DFT-r2SCAN run on Sc3Ga2Al3N8 (space group Pm, No. 6) finished: me* = 0.31 m₀
LAK run on ZrSn3Se8 (space group P-3m1), sheet, 1 layer finished: me* = 0.32 m₀